- HRhS₂ [Pmn2₁, no. 31], 2D form, 1-layer: HSE06+D3 conduction band minimum below the vacuum level 4.44 eV
- As₂Mg₂Sr [P-3m1, no. 164], (11-20) surface plane, 13.2 Å thick film: DFT-PBEsol conduction band minimum below the vacuum level 3.06 eV
- GaIn₃N₅Sc [R3m, no. 160], (11-20) surface plane, 5.2 Å thick film: rMS-RPBEl conduction band minimum below the vacuum level 3.72 eV
- Ba2GeNAs [P21/m], (010) surface, 4.2 Å film: DFT-r2SCAN conduction band minimum below the vacuum level 2.29 eV
- NiSeSi, (100)-oriented film, roughly 8 angstroms thick: HISS+SOC conduction band minimum below the vacuum level 4.71 eV
- ordered Mg₀.₅Cd₀.₅O [Pmmn, no. 59], (010) surface plane, 9.0 Å thick film: DFT-PBEsol conduction band minimum below the vacuum level 3.72 eV
- SeSi [Cmc2₁, no. 36], 2D form, 3L: DFT (LDA) conduction band minimum below the vacuum level 4.13 eV
- Br₂Cr [P4₂/mnm, no. 136], (001) surface plane, 7.5 Å thick film: r2SCAN+rVV10 conduction band minimum below the vacuum level 5.16 eV
- ordered In₀.₅Ga₀.₅F₃ [R-3, no. 148], (11-20) surface plane, 12.9 Å thick film: HISS conduction band minimum below the vacuum level 5.50 eV
- BaF₄Mg [Cmcm, no. 63], (010) surface plane, 14.4 Å thick film: r2SCAN-L conduction band minimum below the vacuum level 1.09 eV
- Pb₃STe₃Zn [Amm2, no. 38], (010) surface plane, 11.8 Å thick film: DFT-r2SCAN conduction band minimum below the vacuum level 3.61 eV
- YPdAs [P63mc], (11-20) surface, 4.3 Å film: TASK conduction band minimum below the vacuum level 2.65 eV